Q: What does hybrid DFT (HSE06) give for In2Al2AsP3 [P3m1]?
A: The heat of formation is -0.48 eV atom⁻¹.

Q: What does DFT (r2SCAN) give for Li2RuZnC6N6 [Fm-3m]?
A: The average volume per atom is 18.4 Å³/atom.